First-principles data

crystal; symmetry; theory; result
GdRh3Si2; Imma; r2SCAN; magnetic moment 1.18 μB per atom
CsFeO2; Cmce; r2SCAN+U; magnetic moment 0.00 μB per atom
Cs2AgNiF6; P4/mmm; HSE06; magnetic moment 0.00 μB per atom
NaAgWO4; P4122; HSE06; "theoretical least direct gap 4.09 eV; theoretical band gap with spin-orbit coupling 4.06 eV; density 6.26 g/cm³; energy above competing phases 5 meV/atom"